DFT results

K2Cu2SSe [Amm2, #38] by TASK -> electron band mass 0.47 m_0
NbMo5PtAl [Pmm2, #25] by DFT-PBEsol -> DOS within ~0.2 eV of E_F 0.864 states/eV per atom, Hill shear modulus 118.4 GPa, VRH-averaged elastic modulus E 307.4 GPa, Poisson's ratio (Hill) 0.298, aggregate compressional wave velocity V_P 6.186 km/s, speed of sound (shear waves, polycrystal) 3.320 km/s